{"compound": "HCOOH molecule adsorbed on an amorphous Si2N2O surface bearing 1.7 NH2, 3.4 OH and 3.4 NH per square nanometer", "system": "molecular adsorption, coverage 0.85 nm⁻²", "method": "r2SCAN+rVV10", "remark": "one small patch, and a learned potential made the glass; the surface is metastable, as it has a lower form", "shortest hydrogen bond (O-H···N, from the adsorbate's H to the acceptor) [Å]": 1.59, "largest change in O-H bond length on adsorption [Å]": 0.077, "largest change in C-O bond length on adsorption [Å]": -0.036, "largest change in C-H bond length on adsorption [Å]": 0.002}
{"compound": "XeF2 on hydroxylated rutile SnO2(110) (4.7 terminal OH, 4.7 bridging OH per nm²)", "system": "molecular adsorption, coverage 0.78 nm⁻²", "method": "r2SCAN+rVV10", "shortest hydrogen bond (O-H···F, from the surface's H to the acceptor) [Å]": 1.94, "largest change in Xe-F bond length on adsorption [Å]": 0.014}